[r2SCAN meta-GGA] Mn2AlZn (space group P4/mmm): volume = 14 Å³ per atom
[DFT-LDA] Nb3W3Ga2 (space group R32): calculated band gap = 0.0 eV
[DFT (PBEsol)] ordered In0.2Sc0.8N (space group I4/m): volume = 11 Å³ per atom
[DFT (PBEsol)] Ca2LaNaSe4 (space group Cmmm): hole mass (harmonic mean over directions) = 0.535 m_e
[PET-OMat-S (machine-learned potential)] Co5Fe (space group Cmmm): volume = 11 Å³ per atom
[mBEEF] CsLiAgF6 (space group P-31c) (remark: doubtful: it includes the strain energy of another functional's geometry): energy of formation = -2.0 eV per atom
[DFT (PBEsol)] Sc2TeS (space group R3m), +2% biaxial strain in the (10-10) plane: volume = 21 Å³ per atom
[DFT-LDA] C6H3Cl3 (space group C2/c): mean electron mass = 4.50 electron masses
[HSE06 hybrid DFT] Ba2PbTiO6 (space group Fm-3m), biaxially strained by +2% in the (001) plane: calculated smallest direct gap = 2.718 eV
[TM] Cs3SF (space group Pm-3m): energy of formation = -1.7 eV per atom
[HSE06 hybrid DFT] AgCu3Au3In (space group P-6m2), at 9 GPa: density of states within about 0.2 eV of the Fermi level = 0.174 states/eV per atom
[rev-vdW-DF2] PbSrSbBr (space group R3m): extinction coefficient at 193 nm = 1.407
[r2SCAN meta-GGA] GaNbO4 (gallium niobate) (space group P2/c): calculated smallest direct gap = 3.697 eV
[r2SCAN+D3(BJ)] InNbF8 (space group Amm2) (remark: doubtful): hole mass (harmonic mean over directions) = 2.776 m_e
[r2SCAN meta-GGA] MgCo2AsP (space group Cm): energy of formation = -0.4 eV per atom
[DFT (PBEsol)] beta-tin Si (space group I41/amd): density of states within about 0.4 eV of the Fermi level = 0.354 states/eV per atom, energy relative to the P6/mmm structure = -5.29 meV/atom